Computed values

formula & symmetry & functional & remark & net spin moment [μ_B/atom] \\
\hline
Pd$_{9}$Pt$_{2}$Ge$_{2}$Te$_{4}$ & Fmm2 & OFR2 & - & 0.00 \\
B5C6N5 & P-6m2 & r²SCAN+rVV10 & - & 0.00 \\
BaCaTiO$_{4}$ & P2$_{1}$/c & r2SCAN meta-GGA & - & 0.00 \\
KCoO$_{2}$ & P6$_{3}$/mmc & r2SCAN meta-GGA & - & 0.00 \\
ScZr$_{19}$Sb$_{12}$N$_{3}$Br & P312 & r2SCAN meta-GGA & - & 0.00 \\
Lu$_{6}$Pd$_{16}$In$_{7}$ & Fm-3m & r2SCAN meta-GGA & - & 0.00 \\
ordered Ga$_{0.5}$Al$_{1.5}$O$_{3}$ & P2$_{1}$ & r2SCAN meta-GGA & - & 0.00 \\
La$_{2}$Ni$_{2}$O$_{5}$ & C2/c & r²SCAN+U & - & 0.00 \\
Li$_{2}$GeSe$_{3}$ & P2$_{1}$/c & r²SCAN+rVV10 & - & 0.00 \\
KCdVO$_{4}$ & Cmcm & r2SCAN meta-GGA & - & 0.00 \\
Sc$_{4}$C$_{2}$SBr & P-6m2 & r2SCAN meta-GGA & - & 0.00 \\
CaMgAlPN$_{4}$ & Pc & r2SCAN meta-GGA & - & 0.00 \\
majindeite (Mg$_{2}$Mo$_{3}$O$_{8}$) & - & r²SCAN+rVV10 & - & 0.00 \\
BaLaS2 & R-3m & r2SCAN meta-GGA & - & 0.00 \\
RuSc6NaI12 & R3, rhombohedral & r²SCAN+rVV10 & the magnetic order is undecided & 0.00 \\
ordered Hf$_{0.875}$Ti$_{0.125}$O$_{2}$ & P1 & r2SCAN meta-GGA & - & 0.00 \\
Hg$_{2}$SiSe$_{4}$ & I-4 & r2SCAN meta-GGA & - & 0.00 \\
ordered YbTe$_{0.8}$S$_{0.2}$ & R-3m & r²SCAN+rVV10 & - & 0.00 \\
NaTb$_{2}$Mg$_{2}$Zr$_{4}$B$_{10}$ & P-3m1 & r²SCAN+rVV10 & 4f moments left out & 0.00 \\
Sn(PO$_{4}$)F & C2/c & r2SCAN meta-GGA & - & 0.00 \\
Hf3PtSb7 & Pnma & r2SCAN meta-GGA & - & 0.00 \\
HgZnSn$_{2}$P$_{4}$ & I-42m & HSE06 hybrid DFT & - & 0.00 \\
CaPtTe & F-43m & r2SCAN meta-GGA & - & 0.00 \\
PbCo$_{6}$F$_{14}$ & R-3 & r²SCAN+U & - & 0.00 \\